Simulation summary

* Zr$_3$RuRh$_2$ intermetallic (#123), V$_\text{Zr}$[0] defect (next to 8 Rh), 24-atom host supercell, chemical potentials taken from the elemental phases: hybrid DFT (HSE06) (remark: doubtful: it includes the strain energy of another functional's geometry) defect formation energy 2.14 eV
* Sc3Se (Pnma), neutral Se vacancy, 32-atom cell, Se-rich: DFT (r2SCAN) defect formation energy 4.55 eV
* ordered Sn$_{0.1}$Si$_{0.4}$Ge$_{0.5}$ (#44), Sn$_\text{Ge}$[0] defect (site 2 of 5), 30-atom host supercell, chemical potentials taken from the elemental phases: PET-MAD-S 1.6 (machine-learned potential) defect formation energy 0.38 eV
* cesium potassium palladium hydride CsKPdH$_2$ (#107), V$_\text{H}$[0] defect (5-fold site), 25-atom host supercell, chemical potentials taken from the elemental phases: DFT (PBEsol) defect formation energy 1.49 eV
* calcium palladium arsenide Ca$_3$Pd$_2$As$_4$ (#12), Ca$_\text{Pd}$[0] defect, 36-atom host supercell, chemical potentials taken from the elemental phases: DFT (LDA) (remark: doubtful: it includes the strain energy of another functional's geometry) defect formation energy 0.22 eV
* TiNb$_2$Sn intermetallic (#131), V$_\text{Sn}$[0] defect, 32-atom host supercell, chemical potentials taken from the elemental phases: DFT (PBEsol) defect formation energy 4.43 eV
* CsLaSTe (R3m), neutral Cs vacancy, 28-atom cell, from the pure elements: PBEsol+D3(BJ) (remark: doubtful: it includes the strain energy of another functional's geometry) defect formation energy 3.34 eV
* TcF$_2$Cl$_2$ (#65), V$_\text{Tc}$[0] defect, 30-atom host supercell, chemical potentials taken from the elemental phases: hybrid DFT (HSE06) (remark: doubtful: it includes the strain energy of another functional's geometry) defect formation energy 6.93 eV
* yttrium gallium aluminum nitride YGaAl$_6$N$_8$ (#111), Ga$_\text{Al}$[0] defect (site 1 of 3), 32-atom host supercell, chemical potentials taken from the elemental phases: DFT (r2SCAN) defect formation energy 1.86 eV
* zirconium cobalt silicide Zr$_6$CoSi$_2$ (#157), V$_\text{Si}$[0] defect, 27-atom host supercell, chemical potentials taken from the elemental phases: DFT (PBEsol) defect formation energy 3.76 eV
* V3S5 (P1), neutral S vacancy (site 1 of 10), 32-atom cell, V-rich: PET-OMat-S (machine-learned potential) defect formation energy 1.18 eV
* Rb$_2$GeF$_6$ (#186), V$_\text{F}$[0] defect (5-fold site), 36-atom host supercell, chemical potentials taken from the elemental phases: hybrid DFT (HSE06) (remark: doubtful: it includes the strain energy of another functional's geometry) defect formation energy 5.25 eV
* SrPdZnGa2 (I-4m2), neutral Pd vacancy, 25-atom cell, from the pure elements: hybrid DFT (HSE06) (remark: doubtful: it includes the strain energy of another functional's geometry) defect formation energy 1.75 eV
* scandium tungsten antimonide Sc$_6$WSb$_2$ (#157), V$_\text{Sc}$[0] defect (11-fold site), 27-atom host supercell, chemical potentials taken from the elemental phases: optB88-vdW (remark: doubtful: it includes the strain energy of another functional's geometry) defect formation energy 2.42 eV
* tungsten ruthenium germanide WRu$_3$Ge$_4$ (#146), Ge$_\text{Ru}$[0] defect, 32-atom host supercell, chemical potentials taken from the elemental phases: DFT (PBEsol) defect formation energy 1.95 eV
* cobalt palladium oxide CoPdO$_3$ (#148), V$_\text{Pd}$[0] defect, 40-atom host supercell, chemical potentials taken from the elemental phases: DFT (r2SCAN) defect formation energy -0.04 eV
* USAs (#129), V$_\text{S}$[0] defect, 24-atom host supercell, chemical potentials taken from the elemental phases: rVV10 (remark: doubtful: it includes the strain energy of another functional's geometry) defect formation energy 4.59 eV
* barium gold silicide BaAu$_3$Si (#107), C$_\text{i}$[0] defect, 25-atom host supercell, chemical potentials taken from the elemental phases: r2SCAN+SOC (remark: doubtful: it includes the strain energy of another functional's geometry) defect formation energy 4.30 eV
* calcium nickel carbide Ca$_2$NiC$_2$ (#164), V$_\text{C}$[0] defect, 30-atom host supercell, chemical potentials taken from the elemental phases: DFT (r2SCAN) (remark: doubtful) defect formation energy 1.80 eV
* RuCo$_2$Cu intermetallic (#123), V$_\text{Cu}$[0] defect, 32-atom host supercell, chemical potentials taken from the elemental phases: DFT (PBEsol) defect formation energy 1.90 eV
* strontium aluminum oxide Sr$_3$AlO (#221), H$_\text{i}$[0] defect, 40-atom host supercell, chemical potentials taken from the elemental phases: MACE-MPA-0 (machine-learned potential) defect formation energy -0.50 eV
* Cs4CaF5 (I4/m), neutral Ca interstitial, 30-atom cell, from the pure elements: DFT (PBEsol) defect formation energy 2.20 eV
* Ga8N3P3Sb2 (Pm), neutral N interstitial, 32-atom cell, from the pure elements: DFT (r2SCAN) (remark: doubtful: it includes the strain energy of another functional's geometry) defect formation energy 1.24 eV
* tantalum titanium carbide TaTi$_3$C$_4$ (#65), V$_\text{Ta}$[0] defect, 48-atom host supercell, chemical potentials taken from the elemental phases: hybrid DFT (HSE06) (remark: doubtful: it includes the strain energy of another functional's geometry) defect formation energy 8.65 eV
* Hf$_2$MnRh intermetallic (#123), Mn$_\text{Rh}$[0] defect, 32-atom host supercell, chemical potentials taken from the elemental phases: PET-OMat-S (machine-learned potential) defect formation energy 1.72 eV
* ordered W$_{0.6875}$Mo$_{0.3125}$ (#6), V$_\text{Mo}$[0] defect (site 3 of 4), 32-atom cell, W-rich growth conditions: BEEF-vdW (remark: doubtful: it includes the strain energy of another functional's geometry) defect formation energy 3.28 eV
* WNb$_2$Se$_2$Te$_4$ (#156), V$_\text{Se}$[0] defect (site 2 of 2), 36-atom host supercell, chemical potentials taken from the elemental phases: rVV10 defect formation energy 3.61 eV
* Al$_6$PAs$_5$ (#115), V$_\text{Al}$[0] defect (site 1 of 3), 48-atom host supercell, chemical potentials taken from the elemental phases: DFT (PBEsol) (remark: doubtful: the cells may differ in a second way, such as a distortion that only some of them made, so their differences needn't come from the stated change) defect formation energy 4.35 eV
* In3Al5PAs7 (Pm), neutral As-on-In antisite (site 2 of 3), 32-atom cell, from the pure elements: hybrid DFT (HSE06) (remark: doubtful: it includes the strain energy of another functional's geometry) defect formation energy 2.08 eV
* Hf$_5$TaRu$_6$ intermetallic (#71), Ru$_\text{Hf}$[0] defect (site 2 of 3), 24-atom host supercell, chemical potentials taken from the elemental phases: DFT (PBEsol) defect formation energy 2.58 eV
* tin germanide SnGe$_{13}$ (#160), V$_\text{Ge}$[0] defect (site 12 of 13), 42-atom cell, Sn-rich growth conditions: DFT (r2SCAN) (remark: doubtful) defect formation energy 2.61 eV
* Cd4ZnSeTe4 (Cm), neutral Cd vacancy (site 3 of 4), 30-atom cell, from the pure elements: MACE-MPA-0 (machine-learned potential) defect formation energy 1.47 eV